Calculated properties

crystal & space group & theory & birefringence & refractive index \\
\hline
Pb2MgTeO6 & Fm-3m & HSE06, of the electrons alone, at long wavelengths & 0.000 & 2.205 \\
Ac3CoO6 & Cmc21 & HSE06, on the structure from r²SCAN, of the electrons alone, at long wavelengths & 0.080 & 1.990 \\
tetragonal zinc tantalate & P4$_{2}$/mnm & r²SCAN, of the electrons alone, at long wavelengths & 0.079 & 2.257 \\
hexagonal Ge$_{3}$Sb$_{2}$O$_{9}$ & P6$_{3}$/m & r²SCAN, of the electrons alone, at long wavelengths & 0.067 & 1.884 \\
fergusonite gadolinium orthotantalate & C2/c & HSE06, on the structure from r²SCAN, of the electrons alone, at long wavelengths & 0.104 & 2.037 \\
GaTiTaO6 & P42nm & HSE06, of the electrons alone, at long wavelengths & 0.138 & 2.225 \\
La4B6O15 & C2/c & r²SCAN, of the electrons alone, at long wavelengths & 0.034 & 1.902 \\
monoclinic MoCa$_{3}$O$_{6}$ & P2$_{1}$/c & r²SCAN, of the electrons alone, at long wavelengths & 0.049 & 2.097 \\